Compound  Symmetry  Case  Theory  Result
ordered Sc0.125Al0.875N  Cm  carbon at the nitrogen position (C(N)), crystallographic site 4b, atomic coordinates (0.03, 0.26, 0.18)  HSE06 hybrid DFT  zero-phonon transition energy for electron capture by the q = 0 defect 2.92 eV; Franck–Condon relaxation energy on electron trapping by the 0 charge state 0.78 eV; average phonon energy ⟨ħω⟩ for electron trapping at a defect of charge 0 73 meV; S (Huang–Rhys, lower bound) for e⁻ capture at q = 0 10.8; classical energy barrier to non-radiative electron capture by the defect in charge state 0 1.46 eV; peak photon energy emitted if electron capture by the 0 charge state is radiative 2.14 eV
o-HfO2  Pca2_1  silver at the hafnium position (Ag(Hf))  HSE06 hybrid DFT  zero-phonon transition energy for electron capture by the q = -2 defect 3.23 eV; Franck–Condon relaxation energy on electron trapping by the -2 charge state 1.08 eV; average phonon energy ⟨ħω⟩ for electron trapping at a defect of charge -2 66 meV; S (Huang–Rhys, lower bound) for e⁻ capture at q = -2 16.2; classical energy barrier to non-radiative electron capture by the defect in charge state -2 1.08 eV; peak photon energy emitted if electron capture by the -2 charge state is radiative 2.15 eV